formula, case, theory, remark, result
a shorted capacitor of tetragonal (P4mm) PbZr0.5Ti0.5O3 (001) between Rh(001) electrodes, "16 cation planes thick, ending in (Zr,Ti)O2 below and PbO above, ordered alloy, fcc Rh strained to fit the film, single domain, at the top electrode", PBEsol with a finer k-mesh on r2SCAN+rVV10 geometries, the same calculation in r2SCAN+rVV10 missed its lab check; the electrode is strained by up to 6.0%; an interface reacted; includes any change in the interface's bonding, electron barrier with polarization pointing away from the electrode minus that with it pointing toward the electrode -0.04 eV
orthorhombic (Pca2_1) Hf0.5Zr0.5O2(001) ferroelectric capacitor with Ti-terminated TiN(111) electrodes at zero bias, "8 cation planes thick, ordered alloy, rock-salt TiN strained to fit the film, single domain, polarization counted from cubic fluorite, with Si in place of all the outermost cations at its top interface, at the top electrode", spin-polarized r2SCAN+rVV10 on geometries relaxed without spin, the same calculation in r2SCAN+rVV10 missed its lab check; an interface reacted; includes any change in the interface's bonding, electron barrier with polarization pointing away from the electrode minus that with it pointing toward the electrode 1.13 eV
a shorted capacitor of polar (Pca21) ZrO2 (111) between Ru(0001) electrodes, "6 cation planes thick, hcp Ru strained to fit the film, abrupt single-domain model, polarization counted from cubic fluorite, with 1/2 O removed and 1/2 N added for each outermost cation at its top interface, at the bottom electrode", TASK on r2SCAN+rVV10 geometries, the same calculation in r2SCAN+rVV10 missed its lab check; includes any change in the interface's bonding, electron barrier with polarization pointing away from the electrode minus that with it pointing toward the electrode -0.29 eV
orthorhombic (Pca2_1) HfO2(001) ferroelectric capacitor with Ti-terminated TiC(111) electrodes at zero bias, "single-domain slab with 8 cation planes, rock-salt-structured TiC strained to match it, abrupt contacts, P = 0 for cubic fluorite", spin-polarized r2SCAN+rVV10 on geometries relaxed without spin, the same calculation in r2SCAN+rVV10 missed its lab check; includes any change in the interface's bonding, electron barrier with polarization pointing away from the electrode minus that with it pointing toward the electrode 0.58 eV
wurtzite-phase Al0.67Sc0.33N(0001) layer between two molybdenum (110) contacts held at the same potential, "8 cation planes thick, ordered alloy with zigzag chains of the rarer cation, bcc Mo strained to fit the film, abrupt single-domain model, with 1 N removed and 1 O added for each outermost cation at its top interface, at the bottom electrode", PBEsol with a finer k-mesh on r2SCAN+rVV10 geometries, the same calculation in r2SCAN+rVV10 missed its lab check; includes any change in the interface's bonding, electron barrier with polarization pointing away from the electrode minus that with it pointing toward the electrode -0.54 eV
shorted metal-ferroelectric-metal structure of Pca2_1 Hf0.5Zr0.5O2(001) with W(110) as top and bottom electrodes, "8 cation planes thick, ordered alloy, bcc W strained to fit the film, abrupt single-domain model, polarization counted from cubic fluorite, with 1/2 O removed and 1/2 N added for each outermost cation at its top interface, at the bottom electrode", RPBE on r2SCAN+rVV10 geometries, the same calculation in r2SCAN+rVV10 missed its lab check; includes any change in the interface's bonding, electron barrier with polarization pointing away from the electrode minus that with it pointing toward the electrode -0.52 eV
wurtzite ZnO(0001) slab between two CoAl(110) contacts held at equal potential, "8 cation planes thick, CsCl-type CoAl strained to fit the film, single domain", spin-polarized r2SCAN+rVV10 on geometries relaxed without spin, "the same calculation in r2SCAN+rVV10 missed its lab check; an interface reacted; carriers spilled into the film in r2SCAN+rVV10, so barriers and fields reflect a pinned band edge, not the interface; includes any change in the interface's bonding", electron barrier with polarization pointing away from the electrode minus that with it pointing toward the electrode -1.14 eV
shorted metal-ferroelectric-metal structure of Pca2_1 HfO2(001) with Cr(110) as top and bottom electrodes, "8 cation layers thick, bcc Cr strained to match the film, single domain with abrupt interfaces, polarization relative to cubic fluorite", LDA on r2SCAN+rVV10 geometries, the same calculation in r2SCAN+rVV10 missed its lab check; the electrode is strained by up to 5.4%; sensitive to spin; includes any change in the interface's bonding, electron barrier with polarization pointing away from the electrode minus that with it pointing toward the electrode -0.16 eV
wurtzite Al0.75Y0.25N(0001) film sandwiched between N-terminated HfN(111) electrodes under short-circuit conditions, "single-domain film of 8 cation layers, zigzag-chain ordering of the minority cation, abrupt interfaces, rocksalt HfN coherently strained to the film", LDA on r2SCAN+rVV10 geometries, the same calculation in r2SCAN+rVV10 missed its lab check; an electrode reconstructed; includes any change in the interface's bonding, electron barrier with polarization pointing away from the electrode minus that with it pointing toward the electrode 0.73 eV
wurtzite-phase ZnO(0001) layer between two tantalum (110) contacts held at the same potential, "8-cation-layer film, bcc Ta coherently strained to the film, monodomain", LDA on r2SCAN+rVV10 geometries, "the same calculation in r2SCAN+rVV10 missed its lab check; an electrode reconstructed; an interface reacted; a band edge is near the Fermi level in r2SCAN+rVV10, so carriers may spill into the film; includes any change in the interface's bonding", electron barrier with polarization pointing away from the electrode minus that with it pointing toward the electrode -0.51 eV
a shorted capacitor of polar (Pca21) Hf0.5Zr0.5O2 (111) between Ru(0001) electrodes, "6 cation planes thick, ordered alloy, hcp Ru strained to fit the film, abrupt single-domain model, polarization counted from cubic fluorite, with Al in place of the metal of the electrode's first plane at its top interface, at the bottom electrode", PBEsol with a finer k-mesh on r2SCAN+rVV10 geometries, the same calculation in r2SCAN+rVV10 missed its lab check; includes any change in the interface's bonding, electron barrier with polarization pointing away from the electrode minus that with it pointing toward the electrode -0.27 eV
a shorted capacitor of polar (Pca21) Hf0.5Zr0.5O2 (001) between Ti(0001) electrodes, "8 cation planes thick, ordered alloy, hcp Ti strained to fit the film, abrupt single-domain model, polarization counted from cubic fluorite", RPBE on r2SCAN+rVV10 geometries, the same calculation in r2SCAN+rVV10 missed its lab check; includes any change in the interface's bonding, electron barrier with polarization pointing away from the electrode minus that with it pointing toward the electrode 0.47 eV
short-circuited RuAl(110)/Hf0.5Zr0.5O2(001)/RuAl(110) capacitor with a ferroelectric Pca2_1 film, "8 cation planes thick, ordered alloy, CsCl-type RuAl strained to fit the film, abrupt single-domain model, polarization counted from cubic fluorite, with 1/2 H added for each outermost cation at its top interface, at the bottom electrode", PBEsol with a finer k-mesh on r2SCAN+rVV10 geometries, the same calculation in r2SCAN+rVV10 missed its lab check; includes any change in the interface's bonding, electron barrier with polarization pointing away from the electrode minus that with it pointing toward the electrode -0.05 eV
orthorhombic (Pca2_1) ZrO2(001) ferroelectric capacitor with Ti-terminated TiN(111) electrodes at zero bias, "8 cation planes thick, rock-salt TiN strained to fit the film, abrupt single-domain model, polarization counted from cubic fluorite, with 1/2 O removed and 1/2 F added for each outermost cation at its top interface, at the top electrode", RPBE on r2SCAN+rVV10 geometries, "the same calculation in r2SCAN+rVV10 missed its lab check; a band edge is near the Fermi level in r2SCAN+rVV10, so carriers may spill into the film; electrons in the film probably pin an interface's barrier; includes any change in the interface's bonding", electron barrier with polarization pointing away from the electrode minus that with it pointing toward the electrode 0.05 eV
a shorted capacitor of polar (Pca21) HfO2 (001) between Mo(110) electrodes, "8 cation planes thick, bcc Mo strained to fit the film, abrupt single-domain model, polarization counted from cubic fluorite, with 1/2 O removed for each outermost cation at its top interface, at the top electrode", RPBE on r2SCAN+rVV10 geometries, the same calculation in r2SCAN+rVV10 missed its lab check; includes any change in the interface's bonding, electron barrier with polarization pointing away from the electrode minus that with it pointing toward the electrode 0.65 eV
MFM capacitor of tetragonal (P4mm) PbTiO3 (001) with its Ru-terminated RuAl(001) top and bottom electrodes shorted, "16 cation planes thick, ending in TiO2 below and PbO above, CsCl-type RuAl strained to fit the film, abrupt single-domain model, at the top electrode", PBEsol with a finer k-mesh on r2SCAN+rVV10 geometries, "the same calculation in r2SCAN+rVV10 missed its lab check; the electrode is strained by up to 8.0%; carriers spilled into the film in r2SCAN+rVV10, so barriers and fields reflect a pinned band edge, not the interface; includes any change in the interface's bonding", electron barrier with polarization pointing away from the electrode minus that with it pointing toward the electrode -0.10 eV
a shorted capacitor of polar (Pca21) HfO2 (001) between Nb(110) electrodes, "8 cation planes thick, bcc Nb strained to fit the film, abrupt single-domain model, polarization counted from cubic fluorite", r2SCAN+rVV10, this method missed its lab check; includes any change in the interface's bonding, electron barrier with polarization pointing away from the electrode minus that with it pointing toward the electrode -0.47 eV; λ_eff of the electrode/film interface -0.035 Å
shorted metal-ferroelectric-metal structure of Pca2_1 Hf0.5Zr0.5O2(001) with Mo(110) as top and bottom electrodes, "8 cation planes thick, ordered alloy, bcc Mo strained to fit the film, abrupt single-domain model, polarization counted from cubic fluorite, with Sc in place of all the outermost cations and 1/2 O removed for each outermost cation at its top interface, at the bottom electrode", TASK on r2SCAN+rVV10 geometries, the same calculation in r2SCAN+rVV10 missed its lab check; includes any change in the interface's bonding, electron barrier with polarization pointing away from the electrode minus that with it pointing toward the electrode -0.03 eV
a shorted capacitor of polar (Pca21) Hf0.5Zr0.5O2 (001) between Ta-ended TaN(111) electrodes, "8 cation planes thick, ordered alloy, rock-salt TaN strained to fit the film, abrupt single-domain model, polarization counted from cubic fluorite, with 1/2 F added for each outermost cation at its top interface, at the top electrode", TASK on r2SCAN+rVV10 geometries, the same calculation in r2SCAN+rVV10 missed its lab check; an electrode reconstructed; includes any change in the interface's bonding, electron barrier with polarization pointing away from the electrode minus that with it pointing toward the electrode 0.72 eV
a shorted capacitor of polar (Pca21) ZrO2 (001) between Mo(110) electrodes, "8 cation planes thick, bcc Mo strained to fit the film, abrupt single-domain model, polarization counted from cubic fluorite, with 1 O added for each outermost cation at its top interface, at the bottom electrode", PBEsol with a finer k-mesh on r2SCAN+rVV10 geometries, the same calculation in r2SCAN+rVV10 missed its lab check; includes any change in the interface's bonding, electron barrier with polarization pointing away from the electrode minus that with it pointing toward the electrode -0.02 eV
a shorted capacitor of polar (Pca21) HfO2 (111) between Ru(0001) electrodes, "6 cation planes thick, hcp Ru strained to fit the film, abrupt single-domain model, polarization counted from cubic fluorite, with 1/2 O removed for each outermost cation at its top interface, at the top electrode", TASK on r2SCAN+rVV10 geometries, the same calculation in r2SCAN+rVV10 missed its lab check; includes any change in the interface's bonding, electron barrier with polarization pointing away from the electrode minus that with it pointing toward the electrode 0.10 eV
a shorted capacitor of wurtzite AlN (0001) between Pt(111) electrodes, "8 cation planes thick, fcc Pt strained to fit the film, abrupt single-domain model, with 1/3 H added for each outermost cation at its top interface, at the top electrode", LDA on r2SCAN+rVV10 geometries, the same calculation in r2SCAN+rVV10 missed its lab check; an electrode reconstructed; includes any change in the interface's bonding, electron barrier with polarization pointing away from the electrode minus that with it pointing toward the electrode 0.05 eV
wurtzite Al0.67Sc0.33N(0001) film sandwiched between Ti-terminated TiN(111) electrodes under short-circuit conditions, "8 cation planes thick, ordered alloy with zigzag chains of the rarer cation, rock-salt TiN strained to fit the film, single domain, with In in place of all the outermost cations at its top interface, at the bottom electrode", RPBE on r2SCAN+rVV10 geometries, the same calculation in r2SCAN+rVV10 missed its lab check; the electrode is strained by up to 5.6%; an interface reacted; includes any change in the interface's bonding, electron barrier with polarization pointing away from the electrode minus that with it pointing toward the electrode -1.07 eV
orthorhombic (Pca2_1) ZrO2(001) ferroelectric capacitor with N-terminated VN(111) electrodes at zero bias, "single-domain slab with 8 cation planes, rock-salt-structured VN strained to match it, abrupt contacts, P = 0 for cubic fluorite", r2SCAN+rVV10, this method missed its lab check; the electrode is strained by up to 5.0%; an electrode reconstructed; includes any change in the interface's bonding, electron barrier with polarization pointing away from the electrode minus that with it pointing toward the electrode -0.87 eV; λ_eff of the electrode/film interface -0.059 Å
short-circuited Ir(001)/Hf0.5Zr0.5O2(001)/Ir(001) capacitor with the film in the ferroelectric Pca2_1 phase, "tFE = 8 cation layers, ordered alloy, Ir (FCC) strained to match the FE, single domain, abrupt metal/FE interfaces, P = 0 for cubic fluorite", LDA on r2SCAN+rVV10 geometries, the same calculation in r2SCAN+rVV10 missed its lab check; the electrode is strained by up to 7.4%; an electrode reconstructed; includes any change in the interface's bonding, electron barrier with polarization pointing away from the electrode minus that with it pointing toward the electrode -0.78 eV
a shorted capacitor of polar (Pca21) HfO2 (001) between Ti-ended TiN(111) electrodes, "8 cation planes thick, rock-salt TiN strained to fit the film, abrupt single-domain model, polarization counted from cubic fluorite, with 1/2 O added for each outermost cation at its top interface, at the top electrode", spin-polarized r2SCAN+rVV10 on geometries relaxed without spin, the same calculation in r2SCAN+rVV10 missed its lab check; includes any change in the interface's bonding, electron barrier with polarization pointing away from the electrode minus that with it pointing toward the electrode 0.11 eV
wurtzite Ga0.67Sc0.33N(0001) film sandwiched between C-terminated TaC(111) electrodes under short-circuit conditions, "single-domain film of 8 cation layers, zigzag-chain ordering of the minority cation, abrupt interfaces, rocksalt TaC coherently strained to the film", r2SCAN+rVV10, this method missed its lab check; includes any change in the interface's bonding, electron barrier with polarization pointing away from the electrode minus that with it pointing toward the electrode -0.33 eV; λ_eff of the electrode/film interface -0.012 Å
orthorhombic (Pca2_1) Hf0.5Zr0.5O2(001) ferroelectric capacitor with O-terminated IrO2(100) electrodes at zero bias, "8 cation planes thick, ordered alloy, rutile IrO2 strained to fit the film, abrupt single-domain model, polarization counted from cubic fluorite, with 1/2 O removed for each outermost cation at its top interface, at the bottom electrode", spin-polarized r2SCAN+rVV10 on geometries relaxed without spin, the same calculation in r2SCAN+rVV10 missed its lab check; an electrode reconstructed; includes any change in the interface's bonding, electron barrier with polarization pointing away from the electrode minus that with it pointing toward the electrode 2.19 eV
"capacitor stack at 0 V (film: wurtzite Al0.75Y0.25N (0001), both electrodes: B-terminated ZrB2 (0001))", "film thickness: 8 cation planes, alloy order: zigzag minority-cation chains, electrodes: AlB2-type ZrB2 strained to the film, interfaces: abrupt, single domain", LDA on r2SCAN+rVV10 geometries, the same calculation in r2SCAN+rVV10 missed its lab check; the electrode is strained by up to 5.6%; includes any change in the interface's bonding, electron barrier with polarization pointing away from the electrode minus that with it pointing toward the electrode -0.94 eV
wurtzite Zn0.67Mg0.33O(0001) film sandwiched between Al-terminated CoAl(001) electrodes under short-circuit conditions, "8-cation-plane film, minority cations ordered in zigzag chains, CsCl-prototype CoAl strained to the film's in-plane lattice, single domain", r2SCAN+rVV10, "this method missed its lab check; an interface reacted; sensitive to the k-mesh; carriers spilled into the film in r2SCAN+rVV10, so barriers and fields reflect a pinned band edge, not the interface; includes any change in the interface's bonding", electron barrier with polarization pointing away from the electrode minus that with it pointing toward the electrode 0.17 eV; λ_eff of the electrode/film interface 0.009 Å